First-principles data

Ta13Cr3 (No. 38); HSEsol; DOS near E_F (about ±0.4 eV) 0.939 states/eV per atom
D03 Fe3Ga; LDA (VWN); DOS near E_F (about ±0.4 eV) 1.082 states/eV per atom; spin polarization P close to the Fermi level -15.67 %; maximum local spin moment 2.347 μ_B; vs lab value: ordered moment 1.5 μB (for Fe, 298 K, site A)
Ge2Si5C5Sn2 (No. 160), Al_Ge (site 2 of 2), 1 in 6; HSE06; DOS near E_F (about ±0.4 eV) 0.113 states/eV per atom
Ti4WAl2C3 (No. 160), Al_W^{0}, 40-atom cell; AM05; DOS near E_F (about ±0.4 eV) 0.367 states/eV per atom